Computed values

## HfW2CrN2(110) surface (space group P4mm, #99), 4.3 Å slab
PBEsol results
remark: doubtful
work function: 3.6 eV